Computed values

## amorphous InGaZnO4, Zn atom (bonded to 5 O; 2.46 Å from the defect) at interstitial H (charge -1; as a hydroxyl; nearest metals Zn at 2.5 Å, Ga at 2.7 Å, Zn at 2.7 Å, In at 2.8 Å and Zn at 2.8 Å)
HSE06 on r2SCAN geometries results
remark: such values missed their lab check; a learned potential made the glass; metals trap two of the electrons, and in HSE06 such forms are almost never as stable as charge +1; includes a lasting rearrangement of the glass
nuclear quadrupole coupling constant C_Q of ⁶⁷Zn: -8.8 MHz

## amorphous In-Zn mixed oxide with a molar In-to-Zn ratio of 1:5, Zn atom (bonded to 4 O; 3.27 Å from the defect) at an O vacancy (charge +2; the missing O was bonded to 4 Zn; nearest metals Zn at 1.9 Å, Zn at 2.3 Å, Zn at 2.3 Å, Zn at 2.6 Å and Zn at 3.1 Å)
LAK on r2SCAN geometries results
remark: such values missed their lab check; a learned potential made the glass
nuclear quadrupole coupling constant C_Q of ⁶⁷Zn: -16.0 MHz

## amorphous Ga-Zn mixed oxide with a molar Ga-to-Zn ratio of 1:2, Zn atom (neighbours O at 1.86, 1.92 and 1.95 Å; nearest metal Zn at 2.73 Å; 2.51 Å from the defect) at an O vacancy (charge +2; the missing O was bonded to 4 Zn; nearest metals Zn at 2.1 Å, Zn at 2.4 Å, Zn at 2.5 Å, Zn at 2.9 Å and Ga at 3.0 Å)
HSE06 on r2SCAN geometries results
remark: such values missed their lab check; a learned potential made the glass; includes a lasting rearrangement of the glass
nuclear quadrupole coupling constant C_Q of ⁶⁷Zn: 48.2 MHz
asymmetry η_Q of the quadrupole coupling tensor: 0.47

## amorphous In-Ga-Zn-O (In:Ga:Zn = 1:1:2), Zn atom (bonded to 4 O; 3.29 Å from the defect) at an O vacancy (charge 0; the missing O was bonded to 2 In and 2 Zn; nearest metals Zn at 1.7 Å, In at 2.2 Å, In at 2.6 Å, Zn at 3.0 Å and Ga at 3.1 Å)
r2SCAN meta-GGA results
remark: such values missed their lab check; a learned potential made the glass
nuclear quadrupole coupling constant C_Q of ⁶⁷Zn: -24.0 MHz
asymmetry η_Q of the quadrupole coupling tensor: 0.89

## amorphous In-Ga-Zn oxide (In:Ga:Zn = 2:1:3), Zn atom (neighbours O at 1.92 and 1.92 Å; H at 1.55 Å; nearest metal Zn at 2.90 Å; 1.55 Å from the defect) at an O vacancy holding two H (charge 0; as two H on metals; the missing O was bonded to 1 In and 2 Zn; nearest metals Zn at 2.2 Å, In at 2.2 Å, Zn at 2.4 Å, In at 2.9 Å and Zn at 3.2 Å)
HSE06 on r2SCAN geometries results
remark: such values missed their lab check; a learned potential made the glass
nuclear quadrupole coupling constant C_Q of ⁶⁷Zn: 58.5 MHz
asymmetry η_Q of the quadrupole coupling tensor: 0.43

## amorphous In-Ga-Zn-O (In:Ga:Zn = 2:1:2), Zn atom (bonded to 4 O; 3.99 Å from the defect) at interstitial H (charge +1; as a hydroxyl; nearest metals Ga at 2.3 Å, Zn at 2.5 Å, In at 2.5 Å, Ga at 2.6 Å and Zn at 2.9 Å)
LAK on r2SCAN geometries results
remark: such values missed their lab check; a learned potential made the glass
nuclear quadrupole coupling constant C_Q of ⁶⁷Zn: 9.9 MHz

## amorphous In-Zn mixed oxide with a molar In-to-Zn ratio of 1:1, Zn atom (bonded to 4 O at 1.89 to 2.08 Å) (the higher in coupling of 2 such), pristine, quenched model 2
HSE06 on r2SCAN geometries results
remark: such values missed their lab check; a learned potential made the glass
nuclear quadrupole coupling constant C_Q of ⁶⁷Zn: 34.4 MHz

## amorphous In-Ga-Zn-O (In:Ga:Zn = 1:1:4), Zn atom (bonded to 4 O; 2.45 Å from the defect) at interstitial H (charge -1; as H on metal; nearest metals Zn at 1.7 Å, In at 2.0 Å, Zn at 2.4 Å, Zn at 3.1 Å and Ga at 3.3 Å)
r2SCAN meta-GGA results
remark: such values missed their lab check; a learned potential made the glass; usually not the lowest form at this charge
nuclear quadrupole coupling constant C_Q of ⁶⁷Zn: -28.2 MHz
asymmetry η_Q of the quadrupole coupling tensor: 0.55

## amorphous In-Ga-Zn-O (In:Ga:Zn = 3:1:2), Zn atom (bonded to 4 O; 3.08 Å from the defect) at an O vacancy holding two H (charge +2; as one H on metal and a hydroxyl; the missing O was bonded to 1 In, 1 Ga and 2 Zn; nearest metals Zn at 1.7 Å, Ga at 2.0 Å, Zn at 2.1 Å, In at 3.0 Å and Ga at 3.4 Å)
r2SCAN meta-GGA results
remark: such values missed their lab check; a learned potential made the glass; includes a lasting rearrangement of the glass
nuclear quadrupole coupling constant C_Q of ⁶⁷Zn: 24.9 MHz
asymmetry η_Q of the quadrupole coupling tensor: 0.52

## amorphous In-Zn mixed oxide with a molar In-to-Zn ratio of 1:2, Zn atom (bonded to 4 O at 1.88 to 2.07 Å), pristine, quenched model 2
r2SCAN meta-GGA results
remark: such values missed their lab check; a learned potential made the glass
nuclear quadrupole coupling constant C_Q of ⁶⁷Zn: -31.8 MHz
asymmetry η_Q of the quadrupole coupling tensor: 0.32

## amorphous In-Zn mixed oxide with a molar In-to-Zn ratio of 1:3, Zn atom (bonded to 4 O; 3.90 Å from the defect) at interstitial H (charge -1; as H on metal; nearest metals Zn at 1.7 Å, Zn at 1.7 Å, In at 2.6 Å, Zn at 2.8 Å and Zn at 3.0 Å)
r2SCAN meta-GGA results
remark: such values missed their lab check; a learned potential made the glass; usually not the lowest form at this charge; includes a lasting rearrangement of the glass
nuclear quadrupole coupling constant C_Q of ⁶⁷Zn: 18.8 MHz
asymmetry η_Q of the quadrupole coupling tensor: 0.44

## amorphous In-Ga-Zn-O (In:Ga:Zn = 5:1:6), Zn atom (bonded to 4 O at 1.91 to 2.18 Å), pristine, quenched model 1
HSE06 on r2SCAN geometries results
remark: such values missed their lab check; a learned potential made the glass; the sign means little, as η is near 1
nuclear quadrupole coupling constant C_Q of ⁶⁷Zn: -23.6 MHz

## amorphous In-Ga-Zn-O (In:Ga:Zn = 1:3:2), Zn atom (bonded to 4 O; 3.16 Å from the defect) at interstitial H (charge -1; as a hydroxyl; nearest metals Zn at 2.4 Å, In at 2.7 Å, In at 2.8 Å, Ga at 2.8 Å and Ga at 3.0 Å)
HSE06 on r2SCAN geometries results
remark: such values missed their lab check; a learned potential made the glass; it may ionize in a larger cell; metals trap two of the electrons, and in HSE06 such forms are almost never as stable as charge +1; the sign means little, as η is near 1
nuclear quadrupole coupling constant C_Q of ⁶⁷Zn: 20.9 MHz

## amorphous In-Ga-Zn-O (In:Ga:Zn = 1:2:1), Zn atom (bonded to 5 O; 2.73 Å from the defect) at interstitial H (charge -1; as a hydroxyl; nearest metals Zn at 2.4 Å, Ga at 2.5 Å, Zn at 2.6 Å, Ga at 2.7 Å and Zn at 2.7 Å)
HSE06 on r2SCAN geometries results
remark: such values missed their lab check; a learned potential made the glass; it may ionize in a larger cell; metals trap two of the electrons, and in HSE06 such forms are almost never as stable as charge +1
nuclear quadrupole coupling constant C_Q of ⁶⁷Zn: 16.1 MHz

## amorphous Ga-Zn mixed oxide with a molar Ga-to-Zn ratio of 1:5, Zn atom (bonded to 3 O and 1 H; to 3 O without the defect; 1.95 Å from the defect) at interstitial H (charge -1; as H on metal; nearest metals Zn at 1.6 Å, Zn at 1.8 Å, Zn at 1.9 Å, Zn at 3.3 Å and Zn at 3.4 Å)
LAK on r2SCAN geometries results
remark: such values missed their lab check; a learned potential made the glass; usually not the lowest form at this charge
nuclear quadrupole coupling constant C_Q of ⁶⁷Zn: 38.7 MHz

## amorphous In-Ga-Zn oxide (In:Ga:Zn = 2:2:1), Zn atom (bonded to 5 O at 2.01 to 2.28 Å), defect-free, quenched sample 2
LAK on r2SCAN geometries results
remark: such values missed their lab check; a learned potential made the glass
nuclear quadrupole coupling constant C_Q of ⁶⁷Zn: -14.7 MHz